monoclinic Ga8LaSr (C2/m), biaxially strained by +1.5% in the (001) plane; PBEsol; electronic DOS in a window of about ±0.2 eV centered on the Fermi energy: 0.345 states/eV per atom; E(ε) − E(0): 2.507 meV/atom; avg. in-plane stress (+ = tension): 1.017 GPa
cubic Kr (krypton) (Im-3m); DD-r2SCANH; calculated E_gap: 12.09 eV [experimental value: Kr (solid): band gap 11.6 eV (direct)]